DFT results

Within an estimate of Ce³⁺'s light (r2SCAN+U ΔSCF and a learned potential's force constants), N-wollastonite (YSiO₂N) (C2/c) is found to have an estimated Stokes shift of Ce³⁺ of 0.25 eV and an estimated width of each of Ce³⁺'s two emission bands at 300 K of 207 meV.

Within r2SCAN meta-GGA, TaTi₄C₂N₃ (Immm) is found to have a volume of 10 Å³/atom.

Within r2SCAN meta-GGA, Sc₄CO₃ (C2/m) is found to have a volume of 11 Å³/atom.

Within r2SCAN meta-GGA, CoFeB₈ (Fdd2) is found to have a largest atomic moment of 0.75 μB, a magnetisation of 0.25 T, a size of the spin polarisation at Fermi level of 41 % and a lead of parallel spins over the best other order of 19.3 meV per magnetic atom.